Calculated properties

Q: What does DFT-HSE06 give for ThSi₃N [#164]?
A: The theoretical smallest direct band-gap energy E_g,dir is 1.28 eV and the theoretical energy gap including spin-orbit interaction is 0.91 eV.

Q: What does DFT-HSE06 give for Cu₃K₃As₂S₆ [#155]?
A: The theoretical smallest direct band-gap energy E_g,dir is 2.98 eV, the density is 2.24 g/cm3 and the energy above the convex hull of competing phases is 109 meV atom⁻¹.

Task: estimate the DFT-HSE06 result for TiAg₂CaO₄ [#15].
Answer: theoretical smallest direct band-gap energy E_g,dir 3.31 eV, theoretical energy gap including spin-orbit interaction 3.09 eV, density 5.42 g/cm3 and energy above the convex hull of competing phases 27 meV atom⁻¹

Task: estimate the DFT-HSE06 result for calcium ferrite-type Al₂MgO₄.
Answer: theoretical smallest direct band-gap energy E_g,dir 7.18 eV

Task: estimate the B3LYP result for SnGeO₄ [#65].
Answer: theoretical smallest direct band-gap energy E_g,dir 2.93 eV, theoretical energy gap including spin-orbit interaction 2.93 eV, density 6.48 g/cm3 and energy above the convex hull of competing phases 88 meV atom⁻¹

Q: What does DFT-HSE06 give for MgAs₂O₄ [#135]?
A: The theoretical smallest direct band-gap energy E_g,dir is 4.16 eV.

Q: What does HSE06+D3 give for ZnHgGeS₄ [#82]?
A: The theoretical smallest direct band-gap energy E_g,dir is 2.59 eV, the theoretical energy gap including spin-orbit interaction is 2.57 eV, the density is 5.19 g/cm3 and the energy above the convex hull of competing phases is 2 meV atom⁻¹.

Q: What does DFT-HSE06 give for InLa₃O₆ [#36]?
A: The theoretical smallest direct band-gap energy E_g,dir is 4.42 eV and the theoretical energy gap including spin-orbit interaction is 4.24 eV.

Q: What does B3LYP give for Bi5AlTiSi5O21 [P1] (no spin)?
A: The theoretical smallest direct band-gap energy E_g,dir is 4.54 eV and the density is 5.82 g/cm3.

Q: What does DFT-HSE06 give for TaBiLi₂O₆ [#148]?
A: The theoretical smallest direct band-gap energy E_g,dir is 3.51 eV and the theoretical energy gap including spin-orbit interaction is 3.40 eV.

Task: estimate the r2SCAN+U+rVV10 result for Mo₄Ni₃O₁₅ [#2].
Answer: theoretical smallest direct band-gap energy E_g,dir 2.58 eV and theoretical energy gap including spin-orbit interaction 2.58 eV

Q: What does DFT-HSE06 give for WInTlO₆ [#150]?
A: The theoretical smallest direct band-gap energy E_g,dir is 3.29 eV, the density is 8.71 g/cm3 and the energy above the convex hull of competing phases is 65 meV atom⁻¹.

Q: What does DFT-HSE06 give for Ba3NdInO6 [R-3c] (remark: 4f levels left out)?
A: The theoretical smallest direct band-gap energy E_g,dir is 3.90 eV.

Task: estimate the DFT-HSE06 result for Nb₃AcO₉ [#33].
Answer: theoretical smallest direct band-gap energy E_g,dir 3.67 eV

Task: estimate the DFT-HSE06 result for TiAlLaSrO₆ [#216].
Answer: theoretical smallest direct band-gap energy E_g,dir 4.46 eV and theoretical energy gap including spin-orbit interaction 4.44 eV

Task: estimate the DFT-HSE06 result for Sc₁₀Mg₃N₁₂ [#146].
Answer: theoretical smallest direct band-gap energy E_g,dir 1.92 eV

Task: estimate the DFT-HSE06 result for Cr₃Sc₂O₁₂ [#42].
Answer: theoretical smallest direct band-gap energy E_g,dir 2.98 eV

Q: What does DFT-HSE06 give for AlBiS₃ [#11]?
A: The theoretical smallest direct band-gap energy E_g,dir is 2.99 eV and the theoretical energy gap including spin-orbit interaction is 2.29 eV.

Task: estimate the DFT-r2SCAN result for LiSrGaN2 [P-1].
Answer: theoretical smallest direct band-gap energy E_g,dir 2.28 eV

Task: estimate the DFT-HSE06 result for Si3SbAs2 [C2/m].
Answer: theoretical smallest direct band-gap energy E_g,dir 1.55 eV and theoretical energy gap including spin-orbit interaction 1.46 eV

Task: estimate the DFT-HSE06 result for Ti₅BaO₁₁ [#14].
Answer: theoretical smallest direct band-gap energy E_g,dir 4.29 eV

Q: What does DFT-HSE06 give for ZnMg₃O₄ [#139]?
A: The theoretical smallest direct band-gap energy E_g,dir is 5.50 eV.

Task: estimate the DFT-HSE06 result for KCuZrTe3 [Cmcm].
Answer: theoretical smallest direct band-gap energy E_g,dir 0.17 eV and theoretical energy gap including spin-orbit interaction 0.00 eV

Task: estimate the DFT-r2SCAN result for ZnMgCu₂Na₂Te₄ [#6].
Answer: theoretical smallest direct band-gap energy E_g,dir 1.27 eV

In the lab, VMg2BiO6 (Cmcm) shows a density of 5.093 g/cm³ (single crystal, calculated from X-ray cell, single-crystal X-ray diffraction).
Task: estimate the DFT-HSE06 result for VMg₂BiO₆ [#62].
Answer: theoretical smallest direct band-gap energy E_g,dir 4.69 eV, density 5.06 g/cm3 and energy above the convex hull of competing phases 2 meV atom⁻¹

Q: What does DFT-HSE06 give for Rb13Ag2P5 [P-3m1]?
A: The theoretical smallest direct band-gap energy E_g,dir is 1.63 eV and the theoretical energy gap including spin-orbit interaction is 1.41 eV.

Q: What does DFT-HSE06 give for GaOF [#59]?
A: The theoretical smallest direct band-gap energy E_g,dir is 5.01 eV and the theoretical energy gap including spin-orbit interaction is 5.01 eV.

Q: What does DFT-HSE06 give for AlFe₄Ta₃Sb₂ [#44]?
A: The theoretical smallest direct band-gap energy E_g,dir is 1.15 eV and the theoretical energy gap including spin-orbit interaction is 1.10 eV.

Q: What does DFT-HSE06 give for SnRaO₃ [#194]?
A: The theoretical smallest direct band-gap energy E_g,dir is 3.23 eV and the theoretical energy gap including spin-orbit interaction is 3.15 eV.

Q: What does DFT-HSE06 give for pyrochlore Ti₂Tm₂O₇ (remark: 4f levels left out)?
A: The theoretical smallest direct band-gap energy E_g,dir is 4.52 eV.

Q: What does DFT-HSE06 give for Bi₂Mg₅Te₂ [#137]?
A: The theoretical smallest direct band-gap energy E_g,dir is 1.23 eV and the theoretical energy gap including spin-orbit interaction is 0.85 eV.

Q: What does DFT-HSE06 give for UB6O12 [R-3]?
A: The theoretical smallest direct band-gap energy E_g,dir is 4.09 eV and the theoretical energy gap including spin-orbit interaction is 3.84 eV.